First-principles data

Compound  Symmetry  Case  Method  Theoretical widest gap near the Fermi level [eV]  Theoretical gap between filled and empty levels [eV]
MoSe7TeW3  Pm  Cl(Se) (site 5 of 7), 1/28 substitution  HSE06+D3(BJ)  1.112  0.000